| Compound | Space group | Method | Result |
|---|---|---|---|
| (O₂)₆Al₁₂(F₂)F₄₆ | No. 2 | r²SCAN+rVV10 | theoretical least direct gap 1.25 eV |
| BaMgAsF | No. 186 | HSE06 | theoretical least direct gap 2.73 eV; theoretical band gap with spin-orbit coupling 2.31 eV |
| GeSeS | No. 81 | r²SCAN+rVV10 | theoretical least direct gap 1.85 eV |
| Sr₄CoFeN₄ | No. 38 | r2SCAN | theoretical least direct gap 0.41 eV |